DFT results

DFT-PBE gives YCu (Pm-3m) (on the lattice of YRh) a calculated band gap of 0.00 eV. In experiments on unstrained YCu (B2 (CsCl type), Pm-3m), the band gap is 0 eV (a metal, no gap).

DFT-PBEsol gives Sc2InAlN4 (C2/m) (+2.4% uniaxial strain along [100]) a V/N of 11.1 Å3/atom.